First-principles data

crystal	system	theory	remark	result
Ga-Zn-O in the amorphous phase (Ga:Zn at. ratio 1:2)	O atom (bonded to 2 Ga and 2 Zn; 2.79 Å from the defect) at an O vacancy holding one H (charge -1; as H on metal; the missing O was bonded to 2 Ga and 1 Zn; nearest metals Zn at 1.8 Å, Ga at 1.9 Å, Ga at 2.1 Å, Zn at 2.7 Å and Ga at 3.4 Å)	r2SCAN	such values missed their lab check; a learned potential made the glass; metals trap two of the electrons, and in HSE06 such forms are almost never as stable as charge +1	¹⁷O NMR quadrupolar coupling parameter C_Q 2.33 MHz; quadrupolar asymmetry 0.42
indium monoarsenide	substitutional Pb on the In site, [defect] = 1×10²⁰ cm⁻³, q = +1, ignoring scattering from mobile carriers	r2SCAN + T-matrix and Boltzmann transport	this method missed its lab check on dopants that give free carriers; the defect's scattering is probably a little low; the host's gap nearly or wholly closes in this functional	mean phonon-defect scattering rate τ⁻¹ at a frequency of 0.5 THz 0.049 ns⁻¹; mean phonon-defect scattering rate τ⁻¹ at a frequency of 1 THz 2.0 ns⁻¹; mean phonon-defect scattering rate τ⁻¹ at a frequency of 1.5 THz 34 ns⁻¹; mean phonon-defect scattering rate τ⁻¹ at a frequency of 2 THz 14 ns⁻¹
the aqueous oxidation of the In-As bond of In(OH)2(H2O)-AsH2 (a cluster model of InAs) by H2O2	1 further explicit water, etchant at 1 mol/L, multistep oxidation	LC-ωPBE-D3(BJ)/SMD//B3LYP-D4	this method missed its lab check; includes the metal's uptake of water; the metal may hold too few waters	ΔG_PC relative to isolated reactants (T = 25 °C) -266.2 kJ mol⁻¹
InGaZnO₄ (amorphous, 6.9 surface OH per nm²)	surface Zn atom (bonded to 4 O; 2.5 Å below the adsorbate-free surface's top heavy atom) beside the adsorbed product of the step O-In(acac)2* + H2O → O-In(OH)(acac)* + Hacac (earlier: In(acac)3 binds at O-H and loses acac as Hacac), surface coverage 0.86 nm⁻²	r2SCAN ΔSCF on r2SCAN+rVV10 geometries	its lab check passed, but had no case like this; one small patch, and a learned potential made the glass; the surface is metastable, as it has a lower form; the product may have lower forms	E_B(Zn 2p3/2) − E_B(substrate Zn 2p3/2) 0.02 eV; initial-state component of the Zn 2p3/2 binding energy shift with respect to the substrate line -0.16 eV; screening component of the substrate-referenced zinc 2p3/2 binding-energy shift 0.18 eV